HSE06 predicts that the O–Si⁴⁺–O hop of As around site 105 (∠Si–O–Si = 144° and 167°) in a-SiO2 with one V_O has a formation energy relative to the atom in crystalline Si of 3.69 eV. HSE06 gives Si hopping along Si²⁺-O-C(for Si³⁺) at a Si(110)/SiO2 interface, model D (across 12: Si-O-Si 134°) a formation energy relative to the atom in crystalline Si of 2.49 eV and an energy change in the hop of -0.930 eV.